Calculations on BHf4P3 (Pm-3m) (P = 6 GPa) with MS1 yield a N(E) within ~0.2 eV of EF of 0.332 states/eV per atom.